Calculated properties

* a-InGaZnO4 cooled at a rate of 3 × 10¹² K/s, Ga atom (bonded to 4 O; 3.00 Å from the defect) at interstitial H (charge -1; as H on metal; nearest metals Zn at 1.6 Å, Zn at 1.8 Å, Ga at 3.0 Å, Zn at 3.4 Å and Zn at 3.4 Å): LAK on r2SCAN geometries (remark: such values missed their lab check; a learned potential made the glass; usually not the lowest form at this charge; includes a lasting rearrangement of the glass) nuclear quadrupole coupling constant C_Q of ⁷¹Ga -19.4 MHz
* amorphous form of Ga2O3, Ga atom (bonded to 4 O; 3.49 Å from the defect) at an O vacancy (charge 0; the missing O was bonded to 3 Ga; nearest metals Ga at 1.5 Å, Ga at 1.6 Å, Ga at 2.2 Å, Ga at 3.4 Å and Ga at 3.5 Å): LAK on r2SCAN geometries (remark: such values missed their lab check; a learned potential made the glass; the sign means little, as η is near 1) nuclear quadrupole coupling constant C_Q of ⁷¹Ga 13.3 MHz